SrGaAl (space group No. 187)
functional: r2SCAN meta-GGA
spectral reflectance R(λ) at 450 nm: 39 %
spectral reflectance R(λ) at 550 nm: 30 %
spectral reflectance R(λ) at 633 nm: 53 %
spectral reflectance R(λ) at 650 nm: 54 %

Y3Au2Al7 (space group No. 166)
functional: r2SCAN meta-GGA
spectral reflectance R(λ) at 450 nm: 57 %
spectral reflectance R(λ) at 550 nm: 59 %
spectral reflectance R(λ) at 633 nm: 59 %
spectral reflectance R(λ) at 650 nm: 59 %

TiTa4W5 (space group P4/mmm)
functional: r2SCAN meta-GGA
spectral reflectance R(λ) at 450 nm: 48 %
spectral reflectance R(λ) at 550 nm: 47 %
spectral reflectance R(λ) at 633 nm: 52 %
spectral reflectance R(λ) at 650 nm: 53 %

Y6Zn5Ga (space group No. 65)
functional: r2SCAN meta-GGA
spectral reflectance R(λ) at 450 nm: 52 %
spectral reflectance R(λ) at 550 nm: 51 %
spectral reflectance R(λ) at 633 nm: 51 %
spectral reflectance R(λ) at 650 nm: 51 %